{"compound": "Cu2Cr", "space_group": "I4/mmm, no. 139", "method": "rev-vdW-DF2", "calculated band-gap energy [eV]": 0.0}
{"compound": "CsPbBr3 (caesium lead bromide)", "space_group": "P4/mbm, no. 127", "system": "+2.4% biaxial strain in the (001) plane, other dimensions held", "method": "optB86b-vdW", "calculated band-gap energy [eV]": 2.0}
{"compound": "Bi2Sr3Se4Te2", "space_group": "R-3m, no. 166", "method": "rev-vdW-DF2", "calculated band-gap energy [eV]": 0.8}
{"compound": "Ru2LaGeSi", "space_group": "I4mm, no. 107", "system": "+2.25% biaxial strain in the (001) plane", "method": "PBEsol+DMFT", "calculated band-gap energy [eV]": 0.0}
{"compound": "3R-tantalum disulphide", "space_group": "R3m, no. 160", "method": "HSE06+D3(BJ)", "calculated band-gap energy [eV]": 0.0}
{"compound": "stannite-type SnCu2MgS4", "method": "HSE", "calculated band-gap energy [eV]": 1.5, "experimental value": "band gap 1.6 eV"}
{"compound": "GeSiO4", "space_group": "C222_1, no. 20", "system": "+1.5% biaxial strain in the (010) plane", "method": "HSE06@PBE", "calculated band-gap energy [eV]": 6.3}
{"compound": "GaLiC", "space_group": "P6_3/mmc, no. 194", "method": "GW (G₀W₀@PBE)", "calculated band-gap energy [eV]": 1.6}